Relaxed structures from a DFT study of O on N's site near the interface of SiO2 on Si3N4

They can include metastable forms and reference structures, such as a clean host or a free molecule. Learned potentials proposed many of the starting structures, and made any amorphous part.

A periodic cell (H22N161O151Si194, charge +1), relaxed in HSE06:
528
Lattice="11.3 11.3 0 -11.3 11.3 0 0.0291 0.0511 25.4063" pbc="T T T"
Si 3.267 9.668 0.146
O -4.976 10.141 0.145
O 6.387 10.148 0.148
Si -4.416 8.62 0.249
Si 6.902 8.61 0.222
N 1.826 6.486 0.341
Si -8.067 9.729 0.303
O -0.776 10.592 0.339
O 10.506 10.581 0.323
O -2.264 5.909 0.359
O -2.287 17.204 0.351
N 1.815 17.765 0.357
N -0.553 19.161 0.435
N -0.545 7.892 0.458
O 3.935 11.102 0.588
Si -1.674 2.238 0.682
N 4.226 8.351 0.732
Si -1.638 13.558 0.711
O 5.025 5.923 0.774
N -7.091 8.368 0.814
N 1.755 9.303 0.846
O 5.003 17.216 0.814
O -0.233 2.945 0.947
N 1.695 20.566 0.876
O -0.185 14.25 0.976
Si 1.145 2.028 1.061
N -7.504 11.145 1.086
Si 1.183 13.329 1.086
Si -5.156 16.082 1.073
Si 6.142 16.105 1.106
Si 5.474 10.947 1.162
N -3.011 3.079 1.287
Si 3.488 3.822 1.324
Si -5.774 10.909 1.286
N -2.976 14.398 1.303
Si -1.272 6.63 1.413
Si 3.491 15.129 1.356
Si -1.282 17.916 1.4
N -5.009 12.333 1.628
N 6.213 12.338 1.643
O -8.749 13.845 1.677
O 2.613 13.8 1.708
N -6.2 14.807 1.718
N -4.663 7.957 1.834
N 6.628 7.973 1.821
N 9.243 12.149 1.812
N -2.01 12.177 1.846
N 5.096 14.822 1.785
Si -0.652 11.136 1.893
Si 10.62 11.123 1.881
N -0.073 5.525 2.005
Si 1.549 6.136 1.958
N -0.093 16.812 2.009
Si 1.527 17.437 1.975
Si -3.505 12.899 2.085
Si 7.762 12.883 2.06
N 0.666 0.889 2.215
N 0.71 12.181 2.236
N 2.734 4.964 2.329
Si 5.013 8.362 2.292
N 2.703 16.251 2.348
N -4.164 5.278 2.443
Si -6.256 8.419 2.377
N -4.181 16.584 2.421
Si 1.369 9.207 2.552
N 5.088 10.063 2.629
Si 1.316 20.498 2.57
Si -5.767 13.454 2.723
Si -3.243 3.885 2.799
N -6.083 10.058 2.802
Si 5.54 13.47 2.771
Si -3.255 15.198 2.809
N -0.309 21.07 2.849
N -2.136 7.12 2.898
N -0.243 9.783 2.853
Si -7.532 11.023 2.881
Si -3.897 18.221 2.946
N -2.148 18.416 2.885
H -1.015 20.348 2.932
Si -3.891 6.926 2.96
H -0.938 9.052 2.955
N 1.52 7.561 3.058
N 1.484 18.848 3.08
Si 3.901 10.948 3.355
N 7.102 13.826 3.415
N -4.213 13.852 3.414
Si -0.308 4.633 3.457
H 3.571 6.983 3.491
N -8.91 10.192 3.506
Si -0.32 15.928 3.465
H 3.604 18.228 3.48
N 2.422 10.184 3.583
N -6.985 12.571 3.629
N 0.882 3.434 3.737
N -1.798 3.859 3.737
N -6.889 7.492 3.689
N 4.406 7.521 3.665
N -1.805 15.154 3.75
Si 0.707 1.701 3.826
Si 2.389 4.245 3.841
N 4.386 12.537 3.779
Si 0.706 13.004 3.838
N 0.876 14.729 3.753
Si 2.374 15.55 3.866
H -1.573 1.887 4.101
H -1.559 13.201 4.117
N -0.838 1.289 4.442
Si -1.638 6.734 4.537
N -0.834 12.586 4.455
Si -1.645 18.03 4.525
N -0.127 6.021 4.636
N -4.472 7.382 4.579
N 6.821 7.393 4.56
N -0.141 17.308 4.644
N 2.425 5.68 4.715
Si 1.355 6.931 4.714
N 2.413 16.976 4.74
Si 1.343 18.23 4.728
N -9.338 12.447 4.893
N 1.961 12.452 4.921
N 3.432 3.531 4.99
N 3.43 14.839 5.007
N -2.849 5.569 5.112
Si 5.244 7.213 5.145
Si -9.406 10.723 5.093
Si -7.773 13.166 5.1
N -2.869 16.869 5.099
Si -6.054 7.212 5.16
Si 1.85 10.738 5.164
Si 3.497 13.196 5.202
H -3.873 13.765 5.205
H 7.417 13.771 5.212
Si -2.265 4.033 5.458
Si -2.274 15.339 5.465
N 0.296 10.422 5.701
N 0.325 21.719 5.665
N -2.037 7.795 5.844
Si -1.04 11.632 5.799
Si 10.283 11.616 5.776
N -2.043 19.095 5.83
Si -3.512 6.857 5.922
Si -3.518 18.164 5.909
Si 3.309 4.996 5.951
N 4.867 5.679 6.003
N -3.23 14.018 5.963
N 8.058 14.032 5.966
Si 3.31 16.311 5.974
N 4.875 16.968 6.02
N 1.87 7.716 6.198
N -8.229 10.146 6.233
N 3.09 10.168 6.231
N 1.856 19.002 6.215
N -2.393 10.695 6.282
N 8.914 10.694 6.267
H -0.444 5.008 6.371
H -5.748 10.671 6.422
H 5.538 10.703 6.434
H -0.474 16.341 6.387
N 5.067 8.295 6.529
N -1.119 4.308 6.65
N -6.239 8.276 6.553
N -7.122 12.837 6.676
N 4.16 12.857 6.743
N -1.141 15.633 6.668
Si -7.946 8.529 6.798
Si 3.364 8.53 6.793
Si -2.023 9.095 6.897
Si -2.008 20.397 6.885
Si -7.021 11.135 6.967
Si 4.274 11.154 7.013
N -0.568 0.855 7.311
N -0.584 12.171 7.333
N 2.281 5.18 7.358
N -4.295 6.562 7.395
Si 0.314 10.652 7.414
N 2.286 16.476 7.381
Si -5.509 16.579 7.419
Si 5.798 16.582 7.437
N -4.304 17.866 7.379
Si 0.354 21.943 7.373
Si -3.833 13.798 7.553
Si 7.471 13.798 7.56
N -5.239 14.852 7.637
Si 1.835 6.802 7.733
N -3.617 9.17 7.736
N 7.69 9.171 7.725
Si 7.977 10.905 7.748
N 6.068 14.854 7.668
Si 1.829 18.101 7.747
Si 6.329 8.144 7.844
Si -3.334 10.905 7.755
Si -4.979 8.14 7.852
N -4.512 12.181 7.914
N 6.789 12.18 7.923
N -0.546 20.588 7.94
N -0.565 9.288 7.962
N -9.669 11.511 8.132
N 1.619 11.512 8.142
Si -6.623 13.851 8.078
Si 4.686 13.876 8.137
Si -1.041 3.797 8.241
N 0.591 3.16 8.264
N 3.173 7.701 8.314
N 0.587 14.471 8.269
Si -1.052 15.108 8.254
N 3.166 18.998 8.326
Si 0.535 1.497 8.406
Si 0.529 12.81 8.423
N -2.366 2.717 8.504
N -2.377 14.027 8.511
Si 1.96 4.071 8.62
Si 1.957 15.377 8.644
N -7.09 10.848 8.693
N 4.207 10.852 8.722
N 4.903 5.552 8.833
N 4.907 16.852 8.849
N 0.588 6.957 8.926
N -8.031 14.397 8.869
N 3.266 14.405 8.909
N 0.579 18.256 8.937
N -2.431 11.173 9.188
N 8.878 11.164 9.181
Si -5.644 11.677 9.233
Si 0.232 8.603 9.3
Si 5.663 11.681 9.253
Si 0.233 19.911 9.294
Si 4.303 7.022 9.435
Si -8.711 10.973 9.426
Si 2.577 10.977 9.444
Si 4.297 18.323 9.443
N -5.683 8.152 9.461
N 5.62 8.154 9.451
N -1.076 4.868 9.577
Si -1.9 12.768 9.586
Si 9.412 12.759 9.579
N -1.083 16.17 9.597
H -6.034 16.284 9.589
H 5.285 16.305 9.612
N -6.21 13.166 9.698
N 5.09 13.165 9.735
N 1.681 9.552 9.859
N 1.685 20.853 9.854
N -0.209 1.268 9.962
N -0.218 12.575 9.973
H -1.918 4.833 10.131
N 1.714 4.842 10.148
Si 0.25 5.745 10.193
H -1.918 16.119 10.16
N 1.704 16.144 10.17
Si 0.243 17.053 10.207
N 6.472 10.648 10.292
N -4.837 10.656 10.291
Si -7.74 13.602 10.405
Si 3.553 13.601 10.438
Si -3.255 11.189 10.68
Si 8.057 11.179 10.674
N -8.894 12.299 10.655
N 2.395 12.3 10.669
Si -5.429 9.144 10.842
Si 5.873 9.139 10.839
N -0.399 8.678 10.888
N -0.398 19.987 10.885
N 3.869 6.495 11.022
H -2.503 7.033 11.033
N -2.864 12.885 10.981
N 8.442 12.875 10.971
N 3.864 17.794 11.031
H -2.502 18.345 11.034
Si 2.932 5.024 11.339
Si 0.651 0.858 11.365
Si 0.639 12.162 11.378
Si 2.925 16.328 11.357
Si 1.168 9.21 11.46
Si 1.174 20.513 11.455
N -7.633 14.778 11.699
N 3.654 14.778 11.725
N -0.13 6.251 11.827
Si -1.331 7.532 11.764
N -0.134 17.562 11.84
Si -1.331 18.845 11.765
O 7.056 8.744 11.912
O -4.242 8.751 11.911
N -6.823 9.17 11.909
N 4.476 9.169 11.903
N -2.592 10.765 12.228
N 8.708 10.759 12.227
Si -7.534 7.639 12.315
Si 3.767 7.636 12.31
N -10.344 10.677 12.264
N 0.944 10.676 12.267
N 2.039 8.013 12.383
N 2.039 19.318 12.39
Si -2.221 12.476 12.493
Si 9.082 12.472 12.485
N -0.513 1.588 12.583
N -0.515 12.895 12.596
O 2.236 5.419 12.764
O 2.231 16.726 12.782
Si 1.155 6.614 12.919
O -5.705 16.04 12.932
O 5.594 16.036 12.934
Si 1.152 17.924 12.933
Si -3.855 9.939 12.997
Si 7.444 9.935 12.996
N -5.206 11.061 13.026
N 6.093 11.058 13.023
Si -6.779 14.832 13.248
N -1.693 8.16 13.313
Si -6.679 10.239 13.31
Si 4.618 10.238 13.307
Si 4.52 14.834 13.265
N -1.695 19.47 13.315
H -1.12 8.971 13.519
O -8.027 11.119 13.507
O 3.27 11.118 13.498
H -1.123 20.28 13.524
O -5.895 13.54 13.582
O 5.4 13.535 13.587
N -6.644 7.054 13.747
N 4.651 7.054 13.747
O -3.263 12.944 13.669
O 8.033 12.945 13.655
Si -9.586 10.742 13.786
Si 1.71 10.746 13.784
Si -5.294 5.961 13.908
O -3.849 6.751 13.88
Si 6.507 12.444 13.946
Si -5.296 17.263 13.91
O -3.85 18.053 13.884
Si -4.793 12.446 13.95
Si 0.111 1.869 14.126
Si 0.117 13.18 14.137
O 1.16 3.084 14.204
O 1.177 14.386 14.209
O 0.836 6.883 14.495
Si -2.893 7.937 14.512
O 0.836 18.192 14.509
Si -2.891 19.238 14.516
O 3.584 3.726 14.6
N -3.727 9.441 14.642
N 7.57 9.44 14.643
O -10.359 11.866 14.608
O 0.939 11.869 14.612
O 3.592 15.03 14.623
O 1.522 9.424 14.656
O 1.525 20.726 14.669
N -6.444 9.544 14.892
N 4.851 9.545 14.89
O -1.07 2.101 15.179
Si -6.777 7.917 15.24
Si 4.513 7.919 15.239
O -1.051 13.436 15.199
O -5.103 5.159 15.313
O -5.107 16.464 15.318
Si 2.235 3.283 15.414
Si 1.526 8.022 15.438
Si 2.239 14.586 15.43
O -4.906 11.83 15.461
O 6.395 11.829 15.457
Si 1.537 19.325 15.454
Si -5.009 10.191 15.624
Si 6.288 10.191 15.622
O 3.042 7.633 15.823
O 3.055 18.929 15.824
O -2.196 7.752 15.953
O -2.186 19.05 15.953
O -8.879 13.172 16.242
O -5.665 7.392 16.324
O 5.623 7.396 16.327
O 2.42 13.17 16.254
O 1.525 4.359 16.449
O 1.526 15.659 16.466
Si -4.97 5.961 16.706
Si -4.974 17.269 16.709
Si -1.07 1.957 16.78
O -0.793 5.799 16.826
O 0.795 8.25 16.849
Si -1.057 13.269 16.798
O -0.8 17.087 16.84
O 0.831 19.54 16.879
Si -2.007 6.781 17.227
O -5.135 9.961 17.235
O 6.162 9.965 17.232
O -2.54 12.811 17.17
O 8.752 12.804 17.171
Si -2.003 18.085 17.233
O 0.093 0.962 17.269
O -3.478 6.086 17.326
O 0.093 12.254 17.276
O -3.483 17.404 17.332
Si 0.195 4.646 17.375
Si -9.603 12.192 17.369
Si 1.697 12.187 17.379
Si 0.204 15.953 17.404
O -0.756 3.36 17.47
O -9.324 10.571 17.482
O 1.967 10.563 17.486
O -0.729 14.654 17.521
O -5.826 16.418 17.743
O 5.474 16.413 17.738
Si 1.211 9.236 18.078
Si 1.233 20.547 18.098
O -6.608 14.081 18.384
O 4.692 14.081 18.389
Si -3.322 13.072 18.546
O -1.654 7.501 18.648
Si -5.46 10.759 18.614
Si 5.842 10.758 18.614
Si 7.978 13.072 18.552
O -4.013 14.536 18.564
O 7.285 14.535 18.581
O -4.459 11.989 18.72
O 6.841 11.988 18.728
O -9.027 12.864 18.727
O 2.275 12.855 18.739
Si -5.484 15.196 18.725
Si 5.813 15.199 18.732
O -1.639 18.81 18.65
O -0.19 20.991 18.736
O -0.199 9.673 18.75
O -6.914 11.45 18.752
O 4.388 11.447 18.761
O 0.569 5.022 18.884
O 0.586 16.362 18.904
O 2.097 8.345 19.132
Si -7.464 12.928 19.13
Si 3.839 12.927 19.138
O 2.109 19.691 19.19
Si -1.335 8.827 19.539
Si -1.313 20.14 19.535
O -2.254 12.8 19.72
O 9.052 12.795 19.72
O -2.745 9.573 19.766
O 8.575 9.581 19.758
O -5.267 9.825 19.93
O 6.044 9.816 19.923
O 3.841 6.51 20.161
O -5.53 15.9 20.173
O 5.759 15.919 20.171
O 3.85 17.853 20.214
Si 2.499 7.402 20.403
Si 0.721 4.919 20.48
Si 0.751 16.252 20.501
Si 2.517 18.758 20.472
O 1.826 3.77 20.732
O -7.378 13.381 20.677
O 3.931 13.386 20.683
O 1.854 15.095 20.737
Si 7.383 9.827 20.838
O 1.304 6.393 20.872
Si -3.933 9.832 20.852
O 1.327 17.724 20.914
O -0.696 20.035 21.046
Si 4.848 5.585 21.056
O -0.737 8.712 21.057
Si 4.854 16.9 21.079
Si -2.335 12.277 21.245
Si 8.97 12.272 21.246
O -0.661 4.516 21.283
O -0.626 15.823 21.303
Si 3.133 3.218 21.505
O -3.636 11.312 21.497
O 7.671 11.301 21.498
Si 3.15 14.526 21.514
O -1.068 11.341 21.604
O 10.243 11.349 21.613
O 2.853 8.38 21.651
O 2.886 19.741 21.719
O 3.995 4.522 21.938
O -5.498 6.518 21.987
O 5.785 6.523 21.96
O -4.029 8.7 22.009
O 7.296 8.68 21.982
O 4.013 15.824 21.96
Si -0.485 9.931 22.122
O -2.318 13.684 22.052
O 8.956 13.68 22.052
Si -0.454 21.243 22.129
O 1.103 10.209 22.314
O -10.177 10.245 22.363
Si -1.268 3.531 22.46
Si -1.236 14.827 22.467
Si 6.834 7.374 22.836
O 2.683 13.749 22.829
O -8.634 13.754 22.826
Si -4.482 7.392 22.875
Si 2.155 9.127 22.874
O -0.018 2.676 23.001
Si -9.102 9.195 22.959
O 0.006 13.964 23.018
O -3.204 17.74 23.249
O -3.202 6.478 23.284
O -1.161 9.463 23.511
O -1.154 20.746 23.496
Si 1.404 2.931 23.677
O -1.978 4.312 23.695
Si 1.429 14.228 23.692
O -1.946 15.604 23.705
O 1.45 4.61 23.761
O 1.258 8.115 23.776
O 1.475 15.903 23.77
O 1.295 19.434 23.796
O 3.237 9.724 23.928
O 3.69 6.516 23.98
O 3.698 17.825 24.025
O -8.072 9.821 24.059
Si -2.958 5.36 24.442
N -5.17 7.775 24.402
N 6.148 7.774 24.364
Si -2.952 16.642 24.426
Si 2.547 5.493 24.575
Si 2.561 16.79 24.599
H -1.715 13.122 24.747
H 9.535 13.107 24.717
O 1.492 1.886 24.912
O 1.532 13.187 24.936
O -4.366 4.769 25.045
O -4.362 16.045 25.014
Si 4.746 7.125 25.075
Si -6.577 7.158 25.147
Si -1.327 9.277 25.099
Si -1.314 20.555 25.083
O 3.367 4.236 25.185
O 3.37 15.521 25.214
Si 1.097 7.998 25.374
O 8.476 8.84 25.357
O -2.836 8.878 25.385
Si 1.1 19.284 25.386
